[DFT (r2SCAN)] Zr3NiO (No. 63): ⟨V_Bader⟩(Zr) = 16.0 Å³, ⟨V_Bader⟩(Ni) = 21.4 Å³, ⟨V_Bader⟩(O) = 10.7 Å³
[r2SCAN+U] Na2NiPdF8 (No. 65): net magnetization = 0.17 μ_B/atom
[DFT (r2SCAN)] Ca2ZnCrN4 (Pmn21): conduction-band density-of-states effective mass = 1.8 m₀, effective DOS Nc (T = 300 K) = 6e+19 cm⁻³, energy of the next conduction band above the lowest one = 0.94 eV, hole eff. mass = 2.6 m₀, hole DOS effective mass = 4.1 m₀, Nv at 300 K = 2.1e+20 cm⁻³
[DFT (r2SCAN)] CaCTeO5 (Pbca): oxygen 2p occupation number per atom = 4.9, VBM-referenced center of mass of the occupied O 2p partial DOS = -2.83 eV
[DFT (r2SCAN)] SrMgPt (No. 189): modulus of rigidity = 26.8 GPa, elastic modulus (E) = 69.6 GPa, Poisson ratio (ν) = 0.30, D_calc = 7.09 g/cm3, bulk modulus B = 57.4 GPa, universal elastic anisotropy (AU) = 0.61
[r2SCAN+SOC] Rb3Sc(BO3)2 (No. 164): VB spin splitting = 0.00 meV, α (VB spin splitting) = 0.00 eV Å, conduction-band spin splitting = 0.00 meV, k-linear conduction-band spin-splitting coefficient = 0.00 eV Å
[DFT (r2SCAN)] Hf2Rh2BiAs (No. 6): E_hull = 32 meV per atom, crystal binding energy relative to isolated atoms = 5.67 eV per atom, D_calc = 11.69 g/cm3, SOC-corrected formation energy = -0.850 eV per atom
[DFT (r2SCAN)] TaNiPt (No. 40): C11 = 396 GPa, C12 = 147 GPa, C13 = 169 GPa, C22 = 405 GPa, C23 = 194 GPa, C33 = 434 GPa